First-principles data

| crystal | symmetry | case | functional | remark | result |
|---|---|---|---|---|---|
| Zr5MnSb3 | P63/mcm, hexagonal | - | optB88-vdW | - | density of states within about 0.4 eV of the Fermi energy 0.791 states/eV per atom; electron spin polarization in an energy window around EF -10.07 %; maximum spin magnetic moment on a single atom 2.396 μ_B |
| L12 MnNi3 | - | Mg-for-Mn substitution, with 25% magnesium | r²SCAN | - | density of states within about 0.4 eV of the Fermi energy 0.659 states/eV per atom; electron spin polarization in an energy window around EF -37.50 %; total spin moment ms of the cell 17.56 μ_B; maximum spin magnetic moment on a single atom 3.589 μ_B |
| IrSnSe4 | C2/m, monoclinic | - | r2SCAN+D3(BJ) | - | density of states within about 0.2 eV of the Fermi energy 0.620 states/eV per atom |
| Mg5Zn | Pmmm | Ag substituting for Zn, 1 in 12 | optB88-vdW | doubtful: it includes the strain energy of another functional's geometry | energy of substitution -0.22 eV |